{"compound": "clean W(110)", "system": "surface W atom (bonded to 10 W, and to 3 C of the adsorbate; 0.1 Å above the adsorbate-free surface's top heavy atom) beside intact adsorbed Ru(EtCp)2, coverage 0.88 per nm²", "method": "PBEsol ΔSCF on r²SCAN+rVV10 geometries", "remark": "its lab check passed, but had no case like this; partly dissociated, with a bond stretched by over 18%", "W 4f7/2 binding energy (referenced to the Fermi level, calibrated to one measured line) [eV]": 31.28, "W 4f7/2 relative binding energy (substrate line set to zero) [eV]": -0.11}